With r2SCAN+rVV10, we obtain for a surface Al atom (bonded to 3 O, and to Si of the adsorbate; 0.5 Å above the adsorbate-free surface's top heavy atom) beside intact adsorbed SiH2 on clean (0001)-oriented α-Al₂O₃ surface (coverage = 0.73/nm2) (remark: at best metastable, as a reacted form is lower) an Al-O bond length (min) of 1.71 angstrom, a largest bond length d(Al–O) of 1.90 angstrom and an aluminum–silicon bond distance to the adsorbate of 2.32 angstrom.